Within HSE06, the As_N–V_Ga pair in wurtzite GaN (#186) (charge -2, spin 1/2, about Cs symmetry, nucleus: Ga with 4 N at 1.87 to 2.00 Å, 3.93 Å from the atom with the most spin, mean of 2 alike) is found to have a ⁶⁹Ga quadrupole coupling constant of -26.0 MHz, a quadrupolar asymmetry parameter ηQ of 0.39, a Voronoi spin population of the atom of 0.002 electrons, a local s-channel spin population (PAW-sphere projection) of -0.001 electrons and a d-projected spin magnetization within the atom's PAW sphere of 0.002 electrons. Within r²SCAN on HSE06 geometries, N_O in β-Ga2O3 (charge 0, spin 1/2, on the O site with 3 Ga at a mean 1.87 Å, about Cs symmetry, nucleus: Ga with 3 O at 1.84 to 1.87 Å and 1 N at 1.88 Å, 1.88 Å from the atom with the most spin, mean of 2 alike) is found to have a ⁶⁹Ga quadrupole coupling constant of 15.7 MHz and a Voronoi spin population of the atom of -0.003 electrons.